## PbSiO4 (I41/amd)
DFT-HSE06 results
theoretical smallest direct band-gap energy Eg,dir: 2.04 eV

## NbN contact on +0%-strained GaN with a 10 ML AlN interlayer and In in channel plane 4
PBE results
remark: planes in order from the GaN
sheet carrier density: 28.5 10¹²/cm²
mean energy barrier height: 1.58 eV
smallest buckling amplitude among the nitride planes: 0.57 angstrom
2DEG depth z_2DEG: 7.80 angstrom
subband energy separation: 1.00 eV